| Formula | System | Functional | Remark | Result |
|---|---|---|---|---|
| Si(100)-(2×1), with one OH and one H on each dimer, and every OH on the same side of the row | band of the N-C stretch of CH3 bonded to N (mixed with the N-C stretch of CH2 bonded to C and N; skeletal bend at Hf bonded to three N and O; the higher in wavenumber of 2 such; 2 modes per cell) at the reacting site after the step O-H* + Hf(NEtMe)4 → O-Hf(NEtMe)3* + HNEtMe, 1.2 nm² cell | rev-vdW-DF2 | the product may have lower forms | mean length of the stretching bonds 1.456 Å |
| α-cristobalite SiO2(101) with 4.9 single silanols per nm² | band of the antisymmetric N-H stretch of NH2 bonded to Hf (one mode per cell) at the reacting site after the step O-HfCl3* + NH3 → O-HfCl2(NH2)* + HCl (earlier: HfCl4 binds at O-H and loses Cl as HCl), 1.6 nm² cell | rev-vdW-DF2 | the product may have lower forms | mean length of the stretching bonds 1.024 Å |
| β-Si3N4(0001) (NH2: 6.0 nm⁻², NH: 6.0 nm⁻²) | band of the N-H stretch of weakly hydrogen-bonded NH bonded to two Si (one mode per cell) at the reacting site after the step N-H* + SiH3(NiPr2) → N-SiH3* + HNiPr2, 1.5 nm² supercell | r2SCAN+rVV10 | the product may have lower forms | mean length of the stretching bonds 1.017 Å; Cartesian force constant between the bond's two atoms (along the bond) 39.6 eV/Å²; hydrogen-bond length from H to N 2.41 Å |
| hydroxylated α-Al2O3(0001) with a bridging OH density of 15.3 nm⁻² | band of the C-C stretch of CH bonded to two C (mixed with the antisymmetric deformation of CH3 bonded to C; the lower in wavenumber of 2 such; one mode per cell) at the reacting site after the step O-H* + Hf(MeCp)2Me(OMe) → O-Hf(MeCp)2(OMe)* + CH4, 1.4 nm² supercell | r2SCAN+rVV10 | the product may have lower forms | mean length of the stretching bonds 1.393 Å; Cartesian force constant between the bond's two atoms (along the bond) 32.8 eV/Å²; share of the named motion in the band 36 % |
| hydroxylated monoclinic HfO2(-111) slab carrying 2.3 bridging and 2.3 terminal OH groups per square nanometer | band of the O-H stretch of hydrogen-bonded OH bonded to two Hf (one mode per cell) at the reacting site before the step OH* + aniline → NHPh* + H2O, 1.3 nm² supercell | r2SCAN+rVV10 | - | mean length of the stretching bonds 0.997 Å; Cartesian force constant between the bond's two atoms (along the bond) 34.0 eV/Å²; hydrogen-bond length from H to O 1.73 Å |
| OH/H-terminated Ge(100)-(2×1) (one of each per dimer, all OH on the same side of the dimer row) | band of the O-H stretch of OH bonded to Ge (the lower in wavenumber of 2 such; one mode per cell) at the reacting site after the step O-H* + HfCl4 → O-HfCl3* + HCl, 1.3 nm² supercell | r2SCAN+rVV10 | the product may have lower forms | mean length of the stretching bonds 0.969 Å; Cartesian force constant between the bond's two atoms (along the bond) 47.5 eV/Å² |
| clean GaN(10-10) | band of the Ga-O stretch of OH bonded to Ga (one mode per cell) at the reacting site after the step H2O(g) → OH* + H* (at two bonded surface atoms (bare Ga and bare N)), 1.3 nm² supercell | PBEsol | the product may have lower forms | mean length of the stretching bonds 1.803 Å |